| Compound | Symmetry | Case | Functional | Remark | E_f [eV atom⁻¹] |
|---|---|---|---|---|---|
| Mn3PO7 | R3m | - | PBEsol | - | -1.77 |
| Cr2WMoN4 (chromium tungsten molybdenum nitride) | P3m1 | - | PW91 | doubtful: it includes the strain energy of another functional's geometry | -0.65 |
| SnSiO4 | P-3m1 | - | r2SCAN | - | -1.99 |
| WMo3O8 (tungsten molybdenum oxide) | P2/m | - | r2SCAN | - | -2.07 |
| GeSb2S4 | R3m | - | rev-vdW-DF2 | doubtful: the reference from which the result counts may be unsound | -0.33 |
| KLiH2O2 | C2 | - | PBEsol+D3(BJ) | doubtful: it relaxed to a cell whose proportions differ from the given one's by over 8% | -1.42 |
| CdHg4SSe4 | Imm2 | - | LDA | doubtful: it includes the strain energy of another functional's geometry | -0.26 |
| PbZr3C2Ge2 | Cmm2 | - | PET-MAD-S 1.6 (machine-learned potential) | - | -0.01 |
| intermetallic Ti2Ru4IrAl3 | P4mm | - | PBEsol | - | -0.79 |
| intermetallic Ho2Ni2In | P4/mbm | - | PBE | - | -0.53 |
| LuScAl2O6 (lutetium scandium aluminum oxide) | R3 | - | MACE-MPA-0+D3(BJ) (machine-learned potential) | - | -3.53 |
| Sn5ZnP2BiAs | Amm2 | - | PBE | - | 0.16 |
| Ba2HfZrO6 (barium hafnium zirconium oxide) | P4/mmm | - | AM05 | - | -3.47 |
| intermetallic Ni3Fe3Sn2 | P-6m2 | - | MACE-MPA-0 (machine-learned potential) | - | -0.02 |
| chalcopyrite copper gallium sulfide | - | started as I-42d | PET-OMat-S (machine-learned potential) | - | -0.58 |
| intermetallic HgPb | P-6m2 | - | PET-MAD-S 1.6 (machine-learned potential) | - | 0.03 |